Mg3 S2 Te4 Zn3 [#1]
functional: HSE06
calculated band gap: 2.15 eV